First-principles data

- zinc-blende GeSi, Ag<sub>Ge</sub>, modeled as ordered, charge state q = -1: HSE (remark: rough, as its electronic state depends on the k-points; the force constants are rough) radial force constant k<sub>r</sub> between Ag and each of its 4 nearest Si neighbours 5.7 eV/Å²